DFT results

[rigid-ion Morse (force field)] ZnMg3O4 [Pm-3m], +1% axial strain along [110] at fixed cross-section: strain-induced change in total energy = 0.908 meV/atom, longitudinal stress in uniaxial tension (+) or compression (−) = 3.039 GPa
[HSE06@PBE] double perovskite AlSr2SbO6: calculated min. direct gap = 3.644 eV
[DFT (PBEsol)] LaTi2SbO6 [Cm]: volume = 12.3 Å³/atom
[HSE06@PBE] SnZrSr2O6 [P4/mmm]: calculated Eg = 5.45 eV
[PET-OMat-S (machine-learned potential)] ScIn4SbAs5N [P3m1]: volume = 28.1 Å³/atom
[TPSS] Heusler InCo2Fe [Fm-3m]: net magnetization = 1.27 μB/atom
[DFT (PBE)] TiTaSi4 [Amm2] (remark: doubtful: it includes the strain energy of another functional's geometry): formation energy per atom = -0.41 eV/atom
[EAM (force field)] L12 PtCu3: volume = 11.8 Å³/atom
[MACE-MPA-0 (machine-learned potential)] ZnO, ε_[1-100] = +0.8%, uniaxial: lowest zone-centre optic mode frequency (negative when imaginary) = 92.80 cm-1
[DFT (r2SCAN)] MnTe [Fm-3m], ε_biax = +1.5% in the (111) plane (remark: not the ground state): net magnetization = 2.40 μB/atom
[DFT (r2SCAN)] Au7Cu3 [C2], +3% biaxial strain in the (100) plane (remark: doubtful: the k-mesh, or the interpolation on it, may be too coarse): density of states within about 0.2 eV of the Fermi energy = 0.329 states/eV per atom
[PBE+U] AgSbCrO4 [Imma]: net magnetization = 0.00 μB/atom